Within r2SCAN+U, SrLu<sub>7</sub>W<sub>8</sub>O<sub>32</sub> [P1] is found to have a formation energy per atom of -2.91 eV/atom. Within r2SCAN meta-GGA, Fe<sub>11</sub>Si<sub>5</sub> [I4/mmm] is found to have a formation energy per atom of -0.17 eV/atom.